Formula & Space group & Theory & Remark & Energy of mixing from Ir and Ni in the Fm-3m structure [meV/atom] \\
\hline
NiIr & P4/mmm & r2SCAN & doubtful: it includes the strain energy of another functional's geometry & 57.87 \\